Formula; Symmetry; Case; Method; Remark; Result
H interstitial (H_i) near the interface, o-Hf0.5Zr0.5O2(100) on a-SiO2; -; 2.8 Å into the amorphous SiO2 from interface 2, bonded to 1 O at charge +1, bonded to 1 Si + 1 Zr at charge -1, Fermi level at the VBM of orthorhombic Hf0.5Zr0.5O2, against H2 molecules; HSE06; "one site in one model; not checked against measurements"; E^f (q = 0) 2.27 eV
zinc-blende SiGe; F-43m; germanium–silicon divacancy, an ordered alloy, charge -3, spin 1/2, about C1 symmetry, nucleus: Si with 3 Ge at 2.48 to 2.60 Å and 1 Si at 2.80 Å, 4.29 Å from the atom with the most spin; r2SCAN on HSE06 geometries; "sensitive to the k-mesh; rough, as it's sensitive to the k-mesh; the isotropic part lacks core polarization"; "isotropic part of the ²⁹Si hyperfine tensor 32.1 MHz; axial component b of the ²⁹Si hyperfine tensor (A∥ = a + 2b) -1.79 MHz"
Ru2B3; P63/mmc; -; optB88-vdW//rev-vdW-DF2; not checked against measurements; E_f -0.3 eV per atom
amorphous In-Ga oxide (In:Ga = 3:1); -; "11 non-hydroxyl O atoms (those within 4 Å of the defect) at interstitial H (charge -1; as a hydroxyl; nearest metals In at 2.6 Å, In at 2.6 Å, In at 2.6 Å, In at 2.8 Å and In at 3.1 Å)"; r2SCAN; "not checked against measurements; a learned potential made the glass; it may ionize in a larger cell; metals trap two of the electrons, and in HSE06 such forms are almost never as stable as charge +1; includes a lasting rearrangement of the glass; without the cell's charged background, about 0.2 eV higher per unit of positive charge"; mean initial-state chemical shift in O 1s binding energy with respect to the same sites in the defect-free host -0.29 eV
W/o-Hf0.5Zr0.5O2/W stack in short circuit ((001)-oriented Pca2_1 film, (110)-oriented metal); -; 10 cation layers thick, ordered alloy, bcc W strained to match the film, abrupt interfaces, single domain, polarization referenced to cubic fluorite; r2SCAN+rVV10; not checked against measurements; polarisation along the film normal at mid-thickness as a proportion of its bulk value 105 %
N-substituted o-ZrO2 (Pca2₁, polar) with N on 3.12% of anion sites and compensating vacancies on 1.56% of O sites; -; unstressed Zr32O61N2 supercell, single-domain, long axis labelled 1, positive 3 along the polarization relative to the fluorite parent phase; LDA; not checked against measurements; "elastic constant C11 398 GPa; elastic constant C22 392 GPa; elastic constant C33 389 GPa; elastic constant C23 139 GPa; elastic constant C13 132 GPa; elastic constant C12 167 GPa"
tetragonal ZrO2 (P42/nmc) doped with nitrogen on 3.12% of the anion sites, charge-balanced by oxygen vacancies on 1.56% of the O sites; -; lattice-matched to the (001) plane of the polar phase at 0% biaxial strain, in its own lowest-energy orientation, Zr32O61N2 supercell; r2SCAN; not checked against measurements; direction-averaged optical permittivity 5.15
gas-phase dissociation AsH2(SiMe3)⁺ → AsH2 + SiMe3⁺; -; -; ωB97M-V//ωB97X-D3(BJ); not checked against measurements; ΔE of dissociation at 0 K 0.92 eV